HISS predicts that a (100)-oriented surface of ordered In0.4Al0.6Sb [No. 119] (6.7 Å thin film) has a conduction band minimum below the vacuum level of 4.6 eV.
DFT-PBEsol gives a (001)-oriented surface of calcium fluorotitanate [No. 225] (4.1 Å thin film) a conduction band minimum below the vacuum level of 4.4 eV.
DFT-HSE06 predicts that the (001) surface of Li2WO4-IV [C2/c] (12.5 Å film) has a conduction band minimum below the vacuum level of 2.8 eV.
DFT-r2SCAN predicts that the (110) surface of Cs2In2As2O [C2/m] (12.1 Å film) has a conduction band minimum below the vacuum level of 2.2 eV.
optPBE-vdW predicts that the (010) surface of GaNbO4 [Pnc2] (4.7 Å film) has a conduction band minimum below the vacuum level of 5.3 eV.
DFT-HSE06 predicts that a (100)-oriented surface of Fr5HF4 [No. 87] (9.7 Å thin film) has a conduction band minimum below the vacuum level of 0.6 eV.
DFT-PBEsol gives a neutral vacancy on the S sublattice (V_S) in a sheet of GaSF (48-atom supercell) (remark: doubtful) a conduction band minimum below the vacuum level of 4.4 eV.
DFT-HSE06 predicts that a (110)-oriented surface of double perovskite CaHe2ZrF6 (12.1 Å thin film) has a conduction band minimum below the vacuum level of 2.3 eV.
HISS gives a neutral vacancy on the S sublattice (V_S) (site 8 of 9) in a sheet of Mo3W2S9Se (30-atom supercell) (remark: doubtful) a conduction band minimum below the vacuum level of 4.5 eV.
DFT-HSE06 predicts that a (11-20)-oriented surface of Bi2UO6 [No. 164] (7.8 Å thin film) has a conduction band minimum below the vacuum level of 3.1 eV.
HISS predicts that a (10-10)-oriented surface of AlSiO3 [No. 162] (16.4 Å thin film) has a conduction band minimum below the vacuum level of 1.5 eV.
DFT-r2SCAN gives the (010) surface of K2Ti2O5 [C2/m] (3.8 Å film) a conduction band minimum below the vacuum level of 0.9 eV.